Simulation summary

amorphous SiO2 with 4.1×10¹⁴ OH/cm², methanethiol adsorbed, A = 1.45 nm² per cell by transition-state theory on rev-vdW-DF2//r2SCAN+rVV10 (remark: not checked against measurements; one patch of a glass that a learned potential made; the slab has a lower form) -> Ea(molecular desorption, 250 °C) in the Arrhenius rate law 0.55 eV, log10 of the rate coefficient for molecular desorption in s⁻¹ at 150 °C 8.9, log10 of the rate coefficient for molecular desorption in s⁻¹ at 250 °C 10.2, log10 of the rate coefficient for molecular desorption in s⁻¹ at 350 °C 11.1, log10 of the rate coefficient for molecular desorption in s⁻¹ at 450 °C 11.6
amorphous Al2O3 with 7.2×10¹⁴ OH/cm², Mo(CO)6 adsorbed on a full inhibitor layer of aniline (bound by aniline + OH* → C6H6N* + H2O; 4.5 per nm²), less one molecule per cell,, A = 1.11 nm² per cell by transition-state theory on r2SCAN+rVV10 (remark: not checked against measurements; one patch of a glass that a learned potential made; the slab has a lower form; with estimated vibrations) -> Ea(molecular desorption, 250 °C) in the Arrhenius rate law 0.36 eV, log10 A (s⁻¹), molecular desorption, 250 °C 16.4, log10 of the rate coefficient for molecular desorption in s⁻¹ at 150 °C 12.1, log10 of the rate coefficient for molecular desorption in s⁻¹ at 250 °C 12.9
clean (0001) facet of Ru, dichlorobis(cyclopentadienyl)hafnium adsorbed on a full inhibitor layer of aniline (bound by aniline → C6H6N* + ½ H2; 1.9 per nm²), less one molecule per cell,, A = 1.57 nm² per cell by transition-state theory on rev-vdW-DF2//r2SCAN+rVV10 (remark: not checked against measurements; with estimated vibrations) -> Ea(molecular desorption, 250 °C) in the Arrhenius rate law 1.35 eV, log10 of the rate coefficient for molecular desorption in s⁻¹ at 150 °C 3.1, log10 of the rate coefficient for molecular desorption in s⁻¹ at 250 °C 6.2, log10 of the rate coefficient for molecular desorption in s⁻¹ at 350 °C 8.2
amorphous Si3N4 with surface densities of 4.3 NH2 and 4.3 NH per nm², tricarbonyl(trimethylenemethane)ruthenium adsorbed on a full inhibitor layer of butylamine (bound by BuNH2 → C4H11N*; 1.7 per nm²), A = 1.16 nm² per cell by transition-state theory on rev-vdW-DF2//r2SCAN+rVV10 (remark: not checked against measurements; one patch of a glass that a learned potential made; the reference layer relaxed to a lower form; the slab has a lower form; with estimated vibrations) -> Ea(molecular desorption, 250 °C) in the Arrhenius rate law 0.56 eV, log10 of the rate coefficient for molecular desorption in s⁻¹ at 150 °C 10.8, log10 of the rate coefficient for molecular desorption in s⁻¹ at 250 °C 12.1, log10 of the rate coefficient for molecular desorption in s⁻¹ at 350 °C 13.0
clean (110) facet of W, MoCl5 adsorbed on a full inhibitor layer of 1-hexyne (bound by BuCCH → C6H9* + ½ H2; 5.4 per nm²), less one molecule per cell,, A = 1.48 nm² per cell by transition-state theory on r2SCAN+rVV10 (remark: not checked against measurements; the adsorbed precursor is ionized, so this holds only at about one per cell; with estimated vibrations) -> Ea(molecular desorption, 400 °C) in the Arrhenius rate law 1.19 eV, log10 A (s⁻¹), molecular desorption, 400 °C 16.8, log10 of the rate coefficient for molecular desorption in s⁻¹ at 250 °C 5.4, log10 of the rate coefficient for molecular desorption in s⁻¹ at 400 °C 8.0, log10 of the rate coefficient for molecular desorption in s⁻¹ at 550 °C 9.6